DFT results

[PBEsol+SOC] NiBaO3 (space group P63mc), Ag substituting for Ni (Ag_Ni), 1-in-6 replacement: total spin magnetic moment of the cell = 0.998 μ_B, maximum spin magnetic moment on a single atom = 0.286 μ_B, largest magnitude of the atomic orbital moment μL = 0.009 μ_B
[HSEsol] BaAs2P (space group C2/m), (001) surface, 4.5 Å film: theoretical band gap = 0.78 eV
[HSE06] Rb2KCu3As2 (space group R-3m), neutral potassium-on-rubidium antisite, supercell size: 32 atoms, reference: pure elements (remark: doubtful: it includes the strain energy of another functional's geometry): formation enthalpy = -0.15 eV
[HSE06] Bi2Pt3Se2 (space group I213), Pd substituting for Pt (Pd_Pt), 1-in-12 replacement (remark: doubtful: it includes the strain energy of another functional's geometry): ΔE_sub = -0.18 eV